A Zn atom (with a share of the trapped electrons; neighbours O at 2.02, 2.02 and 2.03 Å; nearest metal Ga at 2.43 Å; 2.66 Å from the defect) at interstitial H (charge -1; as a hydroxyl; nearest metals Ga at 2.3 Å, Ga at 2.4 Å, Ga at 2.6 Å, Zn at 2.7 Å and Ga at 3.1 Å) in gallium zinc oxide (amorphous, 5 Ga per 1 Zn) was studied in HSE06 ΔSCF on r2SCAN geometries (remark: not checked against measurements; a learned potential made the glass; metals trap two of the electrons; without the cell's charged background, about 0.2 eV higher per unit of positive charge), where its XPS chemical shift ΔE_b of the Zn 2p level relative to its mean in the defect-free film equals -0.39 eV.

polar orthorhombic (Pca21) ZrO2 with Al on 6.25% of the cation sites and W on 3.12% of the cation sites (stress-free, one quasi-random Zr29Al2WO64 cell, uniform polarization reversal with the polar and spacer layers swapping roles) was studied in r2SCAN+rVV10 (remark: not checked against measurements), where its ferroelectric switching energy barrier equals 17.8 meV per formula unit, its energy of the switched state relative to the initial state, with the dopant sites unchanged equals 7.2 meV per formula unit and its spontaneous polarization P_s (half the switched charge along c) equals 40.1 μC cm⁻².

Within RPBE//r2SCAN+rVV10, the reaction HF(g) → HF(surface, split or whole) on reconstructed fluorinated h-La2O3(0001) with F, after adsorption of 1.7 HF per nm² (1.20 nm² cell) (remark: not checked against measurements; a rebuilt layer, which a real surface needn't reach) is found to have an average reaction energy from zero to this coverage of -0.62 eV and a mean energy of reaction for raising the coverage from 0.8 per nm² to this value of -0.79 eV.

the reaction Ru(EtCp)(dmpd)* → Ru(CH3C(CH2)CHC(CH2)CH2)(EtCp)* + H* on Ru(10-15) precovered with 5.9 O per nm² (1.69 nm² cell, dmpd: 2,4-dimethylpentadienyl) was studied in optB88-vdW//rev-vdW-DF2 (remark: the same calculation in rev-vdW-DF2 missed its lab check on clean surfaces' barriers; the layer rearranges into a higher form than its reference, and a lower one may exist; the search may have missed a lower arrangement of the layer), where its activation energy from the adsorbed reactant equals 1.02 eV and its energy of the activated complex relative to the reactant in the gas phase equals -2.34 eV.

Within LAK with a full core hole on r2SCAN geometries, an O atom (neighbours Ga at 1.89 Å (which has 4 O), Ga at 1.91 Å (4 O), Zn at 1.95 Å (4 O); 2.12 Å from the defect) at an O vacancy (charge +2; the missing O was bonded to 2 In and 1 Ga; nearest metals Ga at 2.0 Å, In at 2.4 Å, Zn at 2.8 Å, Ga at 2.8 Å and In at 2.8 Å) in amorphous InGaZnO4 of low density (4.75 g/cm³) (remark: such values missed their lab check; a learned potential made the glass; includes a lasting rearrangement of the glass) is found to have an O K-edge XANES onset shift (same atom, with defect minus without) of 0.29 eV and a defect-induced shift of the same atom's O K-edge absorption centroid of -0.03 eV.

Within r2SCAN meta-GGA, a H interstitial defect (H_i) in rhombohedral perovskite lanthanum aluminate (charge -1, Ci symmetry, local vibrational mode: the 3rd highest of 3) is found to have a mode frequency (harmonic) of 1097 cm-1, a vibrational wavenumber in the harmonic approximation using a cell with 80 sites and a single k point of 1117 cm-1 and a wavenumber ν̃ in the harmonic approximation for ²H on the defect's H site of 810 cm-1.

Within r2SCAN meta-GGA, the As–vacancy complex (As_Ga–V_Ga) in gallium arsenide (net spin 1 μB at charge 0 and 0 μB at charge -1) (remark: depends on the cell's size; such barriers missed their lab check, and real ones can be far lower) is found to have an electron capture barrier from Marcus theory (initial charge state 0) of 1.38 eV and a Marcus activation energy for hole capture by the defect in charge state -1 of 0.04 eV.

The reaction Ge-O-H* + ZnEt2 → Ge-O-ZnEt* + C2H6 (next cycle's ligand exchange; following O-H* + GeCl4 → O-GeCl3* + HCl and then O-GeCl3* + H2O → O-GeCl2(OH)* + HCl and then O-GeCl2(OH)* + H2O → O-GeCl(OH)2* + HCl and then O-GeCl(OH)2* + H2O → O-Ge(OH)3* + HCl; the grafted Ge is bonded to one O of the surface) on α-cristobalite SiO2(101) surface with 4.9 single silanol groups/nm² (1.63 nm² cell) was studied in RPBE//r2SCAN+rVV10 (remark: r2SCAN+rVV10 missed its lab check on barriers; other bonds change too), where its reverse energy barrier from the product state before desorption equals 1.88 eV.

NH2 adsorbed on chlorinated α-Al2O3(0001), with 5.1 terminal Cl and 5.1 bridging OH per nm² (coverage 0.73 per nm², intact) was studied in r2SCAN+rVV10 (remark: at best metastable, as a reacted form is lower in r2SCAN+rVV10), where its d_min(N_ads-Al_surf) equals 2.06 Å, its length of the shortest O-H···N H-bond, measured from the surface H atom to the acceptor equals 1.63 Å and its largest Δr(N–H) upon adsorption equals -0.007 Å.

monolayer GaSe-type AlTe on a polar monolayer of α-In2Se3-type In2S3 (1×1 on 1×1 cells, the polar layer strained to fit, the polar layer's dipole away from GaSe-type AlTe, which lies on its sixfold side) was studied in rev-vdW-DF2 with spin-orbit coupling (remark: not checked against measurements; rough, as the gap is nearly or fully closed), where its valence band edge of GaSe-type AlTe relative to the vacuum below the polar layer equals -4.864 eV and its conduction band edge of GaSe-type AlTe relative to the vacuum below the polar layer equals -3.154 eV.

Within r2SCAN+rVV10, a neutral Te atom on Ge's site in clean Ge(001)-(2×1) surface (1.28 nm² cell) (remark: its electronic state is in doubt) is found to have an average length of the Te–host bonds in the third atomic layer, in the trough between dimer rows of 2.75 Å.

H loss from CH2CCHC* to give CHCCHC* and H* on the Si-terminated (210) facet of HfSi (axis convention b < c < a) was studied in harmonic transition-state theory on r2SCAN+rVV10//rev-vdW-DF2 (remark: the same calculation in rev-vdW-DF2 missed its lab check on barriers), where its log₁₀ of the forward rate constant k_f (s⁻¹) at 200 °C equals -1.0, its log₁₀ of the forward rate constant k_f (s⁻¹) at 300 °C equals 1.5, its log₁₀ of the forward rate constant k_f (s⁻¹) at 400 °C equals 3.2 and its base-10 logarithm of the per-site reverse rate constant in s⁻¹ at 300 °C and unit coverages equals 6.6.

the reaction Ir(Me-amd)(CO)2* → Ir(Me-amd)(CO)* + CO* on Ir(111) precovered with 11.2 Al per nm² (1.61 nm² cell, Me-amd: N,N'-dimethylacetamidinate) was studied in RPBE//rev-vdW-DF2 (remark: the barrier may be far too high, as the path may not begin at the reactant's lowest pose; the surface itself rearranges; the search may have missed a lower arrangement of the layer), where its energy of the activated complex relative to the reactant in the gas phase equals -0.37 eV.

Within DD-PBE0, a substitutional fluorine impurity (F_O) in an amorphous oxide of In and Ga in the atomic ratio 1:5 (at an O site originally bonded to Ga at 1.80 Å, Ga at 1.85 Å, Ga at 1.95 Å) (remark: a learned potential made the glass; not checked against measurements; one site in one model) is found to have a Fermi level, counted upwards from the conduction band minimum, at which the ion takes two electrons and parts into a neutral O vacancy and a distant ion (charge +1) of -0.54 eV.

The etch step (*Ge)(*Si)(*SiH)Ge(OH) + H2O(g) → (*Ge)(*Si)Ge(OH)2 + *SiH2 (H2O breaking the Ge-Si dimer bond) on Si0.5Ge0.5(100)-(2×1), with one H on each dimer atom (at the Ge that starts bonded to O at 1.81, Si at 2.40, Si at 2.48 and Ge at 2.45 Å, whose 2.48 Å bond breaks, 1.22 nm² cell) was studied in r2SCAN+rVV10 (remark: one random arrangement of the alloy), where its length of the newly formed Ge–O bond in the product equals 1.80 Å and its length of the newly formed Si–H bond in the product equals 1.48 Å.

One impact of a neutral 25 eV H atom on pristine Mo(110) (incident along the normal, on a line that passes 0.87 Å from Mo at the top and 0.84 Å from Mo 2.1 Å below the top, slab at 0 K, at the moment of the greatest force on the projectile) was studied in RPBE on r2SCAN geometries (remark: not checked against measurements; one trajectory, not a mean; leaves out the loss to the electrons, which may be larger), where its PE vs. resting slab + distant projectile equals 22.35 eV.

Within harmonic transition-state theory on r2SCAN+rVV10//rev-vdW-DF2, SiI3N(CH3)2* → N(CH3)2* + SiI3* on the Si-terminated (10-11) surface of hexagonal MoSi2 (remark: the same calculation in rev-vdW-DF2 missed its lab check on barriers) is found to have a log₁₀ of the forward rate constant k_f (s⁻¹) at 200 °C of -2.3, a log₁₀ of the forward rate constant k_f (s⁻¹) at 300 °C of 0.3, a log₁₀ of the forward rate constant k_f (s⁻¹) at 400 °C of 2.1 and a log10 of the reaction probability per incident gas molecule at 300 °C of -11.1.

An ordered monolayer of C6H6O (R-OH → RO* + H*, R = phenyl, H* on a surface anion) on clean AlN(10-10) surface (4.32 molecules per nm², 2 per cell) was studied in rev-vdW-DF2 (remark: not checked against measurements), where its ΔE_rxn per molecule (vs uncoated surface + gas, negative if favourable) equals -3.51 eV and its reaction energy per unit area relative to the uncoated surface and gas-phase molecules (negative = favorable) equals -15.2 eV/nm².

A Ga atom (bonded to 4 O; 3.52 Å from the defect) at interstitial H (charge -1; as a hydroxyl; nearest metals Ga at 2.3 Å, Zn at 2.4 Å, Ga at 2.5 Å, Ga at 2.5 Å and Zn at 2.7 Å) in amorphous Ga-Zn oxide (Ga:Zn = 2:1) was studied in r2SCAN meta-GGA (remark: not checked against measurements; a learned potential made the glass; metals trap two of the electrons; includes a lasting rearrangement of the glass; without the cell's charged background, about 0.2 eV higher per unit of positive charge; with the core hole its sign may differ), where its initial-state chemical shift of the Ga 1s binding energy from its mean in the defect-free film equals 0.19 eV and its change in the atom's initial-state Ga 1s binding energy on introducing the defect equals 0.12 eV.

Within optB88-vdW//rev-vdW-DF2, adsorbed H2 on Al-terminated Al3Ta(110) carrying 10.0 pre-adsorbed C per nm² (1.4 nm² cell) (remark: the same calculation in rev-vdW-DF2 missed its lab check on clean surfaces; the surface itself rearranges; the layer rearranges into a lower form than its reference; may include a further rebuilding of the surface) is found to have a ΔE_ads (negative for stable adsorption) of -0.06 eV and a change in adsorption energy relative to the clean surface (positive = weaker binding) of 0.01 eV.

Within HSE06 hybrid DFT, the Zn–F complex (Zn_In–F_i) in c-indium oxide (in its lowest form at each charge) (remark: the pair may not be bound; not checked against measurements) is found to have an ε(-1/-2) − E_v of 1.70 eV, a dε(-1/-2)/dP, referenced to the VBM of 1 meV/GPa and a shift per unit pressure of the (-1/-2) trap depth measured from the conduction band edge, E_C − E_T of 36 meV/GPa.

Within r2SCAN meta-GGA, an O atom (bonded to 3 In and 1 Ga; 3.27 Å from the defect) at an O vacancy (charge 0; the missing O was bonded to 4 In; nearest metals In at 1.7 Å, In at 2.2 Å, In at 2.4 Å, In at 2.8 Å and In at 3.3 Å) in indium gallium oxide (amorphous, 3 In per 1 Ga) (remark: such values missed their lab check; a learned potential made the glass; it may ionize in a larger cell) is found to have a NQCC C_Q for ¹⁷O of -3.60 MHz and an electric field gradient asymmetry parameter of 0.20.

the second transition state in the aqueous cleavage of the Si-H bond of SiH(SiH3)(OH)-H (a cluster model of silicon) by HF (3 further explicit waters, etchant at 1 mol/L, associative path; at this point: Si-H breaks and H transfer) was studied in B3LYP-D4/C-PCM, where its Si–H(leaving group) distance equals 1.761 Å and its absolute value of the imaginary frequency equals 951 cm-1.

An O atom (bonded to 2 Al at 1.76 to 1.84 Å and 1 Zn at 2.03 Å; 0.3 Å into the amorphous Al2O3 from the interface) in a stack of amorphous InGaZnO4 with an amorphous Al2O3 overlayer was studied in PBEsol ΔSCF on HSE06 geometries (remark: atoms' shifts narrowly missed their lab check; one small model of the interface), where its oxygen 1s binding energy minus its average over the interior of the amorphous Al2O3 layer equals -0.34 eV, its initial-state (IS) term of the O 1s core-level shift (CLS) with the mean line inside the amorphous Al2O3 taken as zero equals 0.25 eV and its screening contribution to the O 1s binding energy shift relative to the average in the amorphous Al2O3 interior equals -0.59 eV.